Calculated properties

- Al₂O₃ (amorphous, initially bare) after 2-for-1 substitution of Br for O at 2.7 O sites per square nanometer, 1.11 nm² slab cell: r2SCAN+rVV10 (remark: a rebuilt layer, which a real surface needn't reach; from a provisional projection; one patch of a glass that a learned potential made) Br-Al ICOHP (avg.), added Br attached to 1 Al -6.83 eV, ICOBI-derived mean bond order of Br–Al bonds formed by added Br having 1 Al in the first coordination shell 0.89